First-principles data

1. HfSe4V, atomically thin sheet, constrained to the HfVS4 lattice: DFT-PBEsol mean distance to the closest neighbouring atom 2.515 angstrom, thickness excluding van der Waals radii 3.327 angstrom, average Se-site bond length (3 nearest neighbors) 2.549 angstrom
2. MoS4Se2W2, atomically thin sheet, under an in-plane biaxial strain of +1%: DFT-PBEsol mean distance to the closest neighbouring atom 2.428 angstrom, thickness excluding van der Waals radii 3.276 angstrom, minimum distance from Se to its nearest neighbors 2.519 angstrom, longest Se bond length in the first coordination shell 2.531 angstrom
3. gallium(II) sulfide, atomically thin sheet, under an in-plane biaxial strain of -1.5%: DFT-PBEsol mean distance to the closest neighbouring atom 2.319 angstrom, thickness excluding van der Waals radii 4.664 angstrom, minimum distance from Ga to its nearest neighbors 2.319 angstrom, longest Ga bond length in the first coordination shell 2.436 angstrom
4. ordered Cd0.5Zn0.5S (P-4m2, No. 115), constrained to the CdZnSe2 lattice: DFT-PBE mean distance to the closest neighbouring atom 2.545 angstrom, average S-site bond length (4 nearest neighbors) 2.587 angstrom
5. phosphorus, atomically thin sheet: DFT-PBEsol mean distance to the closest neighbouring atom 2.213 angstrom, thickness excluding van der Waals radii 2.114 angstrom, cell parameter a 3.283 angstrom, lattice parameter b 4.436 angstrom, average P-site bond length (3 nearest neighbors) 2.221 angstrom
6. ordered Zr0.5Hf0.5O2 (P21, No. 4), constrained to the ZrTiO4 lattice: DFT-r2SCAN mean distance to the closest neighbouring atom 2.032 angstrom, average Hf-site bond length (7 nearest neighbors) 2.098 angstrom
7. ordered W0.25Mo0.75Se0.25Te1.75 (Pm, No. 6), +1% [100] uniaxial strain, lateral dimensions fixed: PBE+D3(BJ) mean distance to the closest neighbouring atom 2.711 angstrom, minimum distance from Se to its nearest neighbors 2.633 angstrom, longest Se bond length in the first coordination shell 2.688 angstrom
8. VRu2NiSi4 (Pm), on the lattice of HfRu2NiSi4: DFT-PBEsol mean distance to the closest neighbouring atom 2.399 angstrom, average V-site bond length (11 nearest neighbors) 2.749 angstrom
9. calcium magnesium silicide (Pnma, No. 62), +2.4% [001] uniaxial strain, lateral dimensions fixed: DFT-PBE mean distance to the closest neighbouring atom 2.888 angstrom, minimum distance from Si to its nearest neighbors 2.768 angstrom, longest Si bond length in the first coordination shell 3.224 angstrom
10. GeN4Si2 (P21/m, No. 11), shear strain of +1.5% between the [010] and [100] directions: DFT-PBE mean distance to the closest neighbouring atom 1.757 angstrom, minimum distance from Ge to its nearest neighbors 1.829 angstrom, longest Ge bond length in the first coordination shell 1.865 angstrom
11. ordered NiGe0.5Si0.5 (Pmc21, No. 26), +3% (001) biaxial strain, out-of-plane dimension fixed: DFT (LDA) mean distance to the closest neighbouring atom 2.297 angstrom, minimum distance from Ni to its nearest neighbors 2.273 angstrom, longest Ni bond length in the first coordination shell 2.832 angstrom
12. O6Si2Ti (C2, No. 5), +1.5% (001) biaxial strain, out-of-plane dimension fixed: DFT-PBE mean distance to the closest neighbouring atom 1.654 angstrom, minimum distance from O to its nearest neighbors 1.630 angstrom, longest O bond length in the first coordination shell 1.821 angstrom